Calculated properties

r²SCAN predicts that V2Se3 (P-1) has a minimum vanadium–selenium bond distance d_min of 2.43 Å.
r²SCAN predicts that Sc2MnGa8 (P4/mmm) has a resistivity–mean free path product along the worst axis of 29.9 ×10⁻¹⁶ Ω m².
r²SCAN gives TiTaFeRu (F-43m) a g(EF) of 0.44 per eV per atom.
r²SCAN predicts that ordered VMnFeGe0.5Si0.5 (P-4m2) has an electric field gradient Vzz at Mn of -0.12 ×10²¹ V/m², an EFG asymmetry (Mn) of 0.31, a Mn NQCC (absolute value) of 0.994 MHz, a Mn NQR frequency ν_NQR (highest line) of 0.293 MHz, an electric field gradient Vzz at Fe of -0.19 ×10²¹ V/m² and an EFG asymmetry (Fe) of 0.46.
r²SCAN predicts that Mg3AuAl3Si2 (P-62m) has a heat of formation of -0.26 eV atom⁻¹.
r²SCAN gives V2CoAl (I4/mmm) an electric field gradient Vzz at Co of 1.45 ×10²¹ V/m², an EFG asymmetry (Co) of 0.00, a Co NQCC (absolute value) of 14.7 MHz, a Co NQR frequency ν_NQR (highest line) of 3.15 MHz, an electric field gradient Vzz at Al of 0.36 ×10²¹ V/m² and an EFG asymmetry (Al) of 0.00.
r2SCAN+U predicts that Ag5Cu3F12 (P-62m) has an average Ag Bader charge of 0.91 e, an average Cu Bader charge of 1.43 e and an average F Bader charge of -0.73 e.
HSE06 gives Eu2YbN2 (P-3m1) a theoretical band gap of 0.00 eV.
r2SCAN+rVV10 predicts that C6H4BrNO3 (P2_1/c) has an average C Bader charge of 0.21 e, an average H Bader charge of 0.15 e, an average O Bader charge of -0.74 e, an average N Bader charge of 0.25 e and an average Br Bader charge of 0.08 e.
r2SCAN shifted to the HSE06 gap+SOC gives RbTlBeCl4 (P21/m) a n∞ of 1.79, an ε∞ of 3.19, a n at 589 nm of 1.82, a zero-frequency electronic birefringence Δn(0) of 0.017, a birefringence at 589 nm of 0.021 and an Abbe's number of 32.
r²SCAN predicts that Pt6ZnAl (P4/mmm) has a heat of formation of -0.54 eV atom⁻¹.
r2SCAN+rVV10 gives SrBi2S4 (Cmcm) a single-crystal elastic constant C44 of 20.5 GPa, a single-crystal elastic constant C55 of 21.6 GPa and a single-crystal elastic constant C66 of 45.4 GPa.
r²SCAN predicts that PbCrTcO6 (P312) has an E_hull of 79 meV/atom, an E_coh of 4.97 eV atom⁻¹, a ρ of 6.40 g/cm^3 and a formation energy per atom including spin-orbit coupling of -1.643 eV atom⁻¹.
r²SCAN predicts that ordered Zr0.5Ti0.5Rh3 (P6_3/mmc) has a Ti NQCC (absolute value) of 5.88 MHz and a Ti NQR frequency ν_NQR (highest line) of 1.26 MHz.
r2SCAN shifted to the HSE06 gap gives ordered Cs0.5Na0.5VO3 (C2/c) a n∞ of 1.80, an ε∞ of 3.23, a n at 589 nm of 1.85, a zero-frequency electronic birefringence Δn(0) of 0.106, a birefringence at 589 nm of 0.110 and an Abbe's number of 24.
r²SCAN gives Hf2PdZn6 (P-3m1) a Pd NQCC (absolute value) of 31.2 MHz, a Pd NQR frequency ν_NQR (highest line) of 9.37 MHz, an electric field gradient Vzz at Zn of -1.47 ×10²¹ V/m², an EFG asymmetry (Zn) of 0.96, a Zn NQCC (absolute value) of 4.33 MHz and a Zn NQR frequency ν_NQR (highest line) of 1.15 MHz.